hexagonal Ru (ruthenium) in P6₃/mmc, hexagonal, F-O complex (off-center substitutional F at the Ru site, interstitial O), supercell with 96 lattice sites | r²SCAN (remark: not checked against measurements; may include binding to the vacancy beside F; the interaction reaches far, so further shells and periodic images may matter; only an order of magnitude, with no vibrational entropy) | base-10 logarithm of the mass-action constant for pair formation at 100 °C (dilute solution, concentrations per host atom) 28.8 | base-10 logarithm of the mass-action constant for pair formation at 400 °C (dilute solution, concentrations per host atom) 15.8